First-principles data

At the rev-vdW-DF2 level, NH3* + I* → NH2* + HI* on TiN(100) (N/Ti termination) (remark: not checked against measurements) shows a reaction energy for separately adsorbed reactants and products of 2.01 eV.

At the RPBE//r²SCAN+rVV10 level, the etch step (*O)3SiF + CF3(g) → (*O)2SiF• + *OCF3 (CF3• breaking the Si-O back bond, from the O side) on alpha-cristobalite SiO2 (101) surface bearing 4.9 F per square nanometre (1.63 nm² supercell) (remark: not checked against measurements; other bonds change too) shows a reaction energy referenced to the separated reactants of 1.61 eV.

At the RPBE//rev-vdW-DF2 level, SiFN(CH3)2* → N(CH3)2* + SiF* on Si-terminated IrSi(011) (b < a < c) (remark: not checked against measurements) shows a reaction energy for separately adsorbed reactants and products of 0.40 eV.

According to rev-vdW-DF2, the splitting of Al(CH3)Br* into AlBr* and CH3* on the Al3Ti(110) surface with aluminum as the outermost layer (remark: this method puts whole depositions too far uphill) has a reaction energy for separately adsorbed reactants and products of 0.51 eV.

At the r²SCAN+rVV10 level, the reaction Cl* + H* → HCl(g) (recombinative desorption) at neighbouring atoms of two dimers in one row (Ge-Cl and Ge-H) on otherwise clean Si0.5Ge0.5(001)-(2×1) coherently strained to Si (−2.0% strain) (2.36 nm² supercell) (remark: not checked against measurements; one random arrangement of the alloy) shows a ΔE to the non-interacting products (reaction energy) of 1.73 eV, an energy of reaction to the adsorbed products (desorption not included) of 1.29 eV and an E_des (product) of 0.43 eV.

At the rev-vdW-DF2 level, the reaction RhCl3* + Si* → RhCl2* + SiCl* on Si-terminated MnP-type RhSi(011) (axes b < a < c) (remark: this method puts whole depositions too far uphill) shows a reaction energy for separately adsorbed reactants and products of -0.52 eV.

At the optB88-vdW//rev-vdW-DF2 level, the reaction Ti(CH3NCH2)(N(CH3)2)3* → Ti(N(CH3)2)3* + CH3NCH2* on Si-terminated TiSi(210) (axes b < c < a) (remark: this method puts whole depositions too far uphill) shows a reaction energy for separately adsorbed reactants and products of -0.79 eV.

According to HSE06-D3(BJ)//r²SCAN+rVV10, the reaction O-H* + HfCp(NMe2)3 → O-Hf(C5H5)(NMe2)2* + HNMe2 (HfCp(NMe2)3 = (cyclopentadienyl)tris(dimethylamido)hafnium) at a full inhibitor layer of methanesulfonic acid (bound by MeSO3H + OH* → CH3SO3* + H2O; 4.2 per nm²) on amorphous HfO2 surface with an OH density of 6.7 nm⁻² (surface cell area 1.19 nm²) (remark: not checked against measurements; a product has no bond to the surface, and might desorb; a surface atom is drawn up, over an unknown barrier; one patch of a glass that a learned potential made) has a reaction energy to the adsorbed products, relative to the separated reactants of 0.35 eV and a reaction energy including product desorption, relative to the separated reactants of 0.26 eV.

At the optB88-vdW//rev-vdW-DF2 level, the step in which adsorbed AlI2 and adsorbed CuCl react to give adsorbed AlClI2 and adsorbed Cu on Al-terminated θ-CuAl2(001) (remark: this method puts whole depositions too far uphill; the surface itself rearranges) shows a reaction energy for separately adsorbed reactants and products of 0.00 eV.

At the RPBE//rev-vdW-DF2 level, the reaction SiBr2Cl* → SiBrCl* + Br* on Si-terminated ZrSi2(021) (axes c < a < b) (remark: not checked against measurements) shows a reaction energy for separately adsorbed reactants and products of -0.78 eV.

At the r²SCAN+rVV10//rev-vdW-DF2 level, CH2CNHCH* dissociation to CH2CNHC* + H* at the (111) surface of rhodium (remark: not checked against measurements; the slab's lower magnetic state isn't used) shows a reaction energy for separately adsorbed reactants and products of -0.05 eV.

At the r²SCAN on r²SCAN+rVV10 geometries level, the reaction Si-OH + H2 → Si-H + H2O of one molecule with one Si-OH bond in a-SiO2 with OH:Si = 1:6 (Si36O75H6 cell) (reaction at Si in 4-fold O coordination, cleaving a representative 1.62 Å bond to O that links 1 H and 1 Si at an angle of 124°) (remark: the same calculation in r2SCAN+rVV10 missed its lab check on reaction energies; the glass is a bond-switching model) shows an overall reaction energy from the separated molecule and glass to the reacted glass and gaseous by-product (negative if exothermic) of 1.12 eV.

According to r²SCAN+rVV10, the reaction AlH3(NMe3) → AlH2(NMe3)* + H* (AlH3(NMe3) = trihydrido(trimethylamine)aluminium) at a full inhibitor layer of aniline (bound by aniline → C6H6N* + ½ H2; 1.9 per nm²) on bare Ru(0001) (1.57 nm² cell) (remark: not checked against measurements; no path to this product was searched) has a reaction energy to the adsorbed products, relative to the separated reactants of -3.69 eV.

According to RPBE//rev-vdW-DF2, Al(CH3)3Cl_ads + MoCl3_ads → Al(CH3)2Cl_ads + Mo(CH3)Cl3_ads over Mo(110) (remark: this method puts whole depositions too far uphill; a pose with a barely broken bond is lower; a bond is so stretched that an adsorbate may be little more than its pieces) has a reaction energy for separately adsorbed reactants and products of -0.94 eV.

According to r²SCAN+rVV10//rev-vdW-DF2, SiClF3_ad → SiF3_ad + Cl_ad on δ-Ni2Si (100) (Ni-terminated, axes b < a < c) (remark: not checked against measurements) has a reaction energy for separately adsorbed reactants and products of -0.96 eV.

According to r²SCAN+rVV10//rev-vdW-DF2, CH3CHCH* dissociation to CH2CHCH* + H* at the (111) surface of copper (remark: not checked against measurements) has a reaction energy for separately adsorbed reactants and products of 0.26 eV.